Compound & Symmetry & Case & Functional & Result & measured \\
\hline
Ti2S & Pnnm & - & DFT (PBEsol) & resistivity at 300 K 84.0 μΩ cm & resistivity = 300 μΩ cm (293 K) \\
CaMg2Bi2 & P-3m1 & - & r2SCAN+rVV10 & highest phonon frequency 276 cm-1; highest longitudinal phonon frequency at gamma 248 cm-1; mean phonon frequency 140 cm-1; Debye temperature of the mean phonon frequency 269 K; widest phonon gap 38 cm-1; zero point energy 26.1 meV/atom & - \\
chalcopyrite MgSiP$_{2}$ & I$\bar{4}$2d & - & r2SCAN meta-GGA & specific heat at 300 K 0.727 J/(g K) & - \\
WSe$_{2}$ & P$\bar{6}$m2 & valence-band holes & HSE06 + SOC & Seebeck coefficient at 300 K (doping 1e+18 per cm³) 526 μV/K; Seebeck coefficient at 300 K (doping 1e+19 per cm³) 330 μV/K; Seebeck coefficient at 300 K (doping 1e+20 per cm³) 148 μV/K; Seebeck coefficient at 300 K (doping 1e+21 per cm³) 34 μV/K & - \\